Simulation summary

CrCu2 (I4/mmm) was studied in SG4 (remark: not the ground state; doubtful), where its volume equals 11.3 Å^3/atom.
copper titanium oxide (CuTiO3) (#62) was studied in r2SCAN meta-GGA, where its density ρ equals 5.312 g/cm3, its mean nearest-neighbour (NN) spacing equals 1.924 Å, its cell length a equals 5.256 Å, its unit-cell parameter b equals 7.282 Å, its length of lattice vector c equals 5.207 Å and its mean distance between the copper site and the 4 closest atoms equals 2.067 Å.